Computed values

| Compound | Space group | Case | Functional | Result |
|---|---|---|---|---|
| Pd<sub>4</sub>Co<sub>4</sub>Si<sub>3</sub>Ge | I4mm | - | optB88-vdW | electronic DOS in a window of about ±0.4 eV centered on the Fermi energy 0.921 states/eV per atom |
| Pb<sub>3</sub>In<sub>2</sub>Zn<sub>2</sub>P<sub>4</sub> | P-3m1 | lattice fixed to that of Pb<sub>3</sub>Ag<sub>2</sub>Zn<sub>2</sub>P<sub>4</sub> | HSE | electronic DOS in a window of about ±0.4 eV centered on the Fermi energy 0.174 states/eV per atom |
| Ta3W2Mo | Cmmm | +0.5% biaxial strain in the (100) plane | r²SCAN | electronic DOS in a window of about ±0.4 eV centered on the Fermi energy 0.756 states/eV per atom; half-trace of the in-plane stress tensor (compression negative) 1.189 GPa |
| Zr2TiV6Mn3 | Immm | - | HSE | electronic DOS in a window of about ±0.4 eV centered on the Fermi energy 0.658 states/eV per atom |
| ordered Ru<sub>2</sub>Si<sub>0.5</sub>Ge<sub>0.5</sub> | Pmn2<sub>1</sub> | - | GGA-PBEsol | electronic DOS in a window of about ±0.4 eV centered on the Fermi energy 0.829 states/eV per atom; G<sub>Hill</sub> 107.9 GPa; aggregate Young's modulus Y (VRH) 286.1 GPa; ν<sub>VRH</sub> 0.325; aggregate compressional wave velocity V<sub>P</sub> 6.281 km s⁻¹; S-wave velocity of the polycrystalline material 3.195 km s⁻¹ |
| MoRu<sub>4</sub>Al<sub>3</sub> | Cmmm | Cmmm-type order, 42% pairs of dissimilar atoms | DFT-LDA | electronic DOS in a window of about ±0.4 eV centered on the Fermi energy 0.413 states/eV per atom |
| NbFeNi | Pma2 | - | SOGGA | electronic DOS in a window of about ±0.4 eV centered on the Fermi energy 1.334 states/eV per atom; spin polarization near E<sub>F</sub> -2.40 %; largest atomic spin magnetic moment 0.921 μB |
| ScNi<sub>2</sub>Si<sub>3</sub> | I4/mmm | - | DFT-LDA | electronic DOS in a window of about ±0.4 eV centered on the Fermi energy 0.483 states/eV per atom |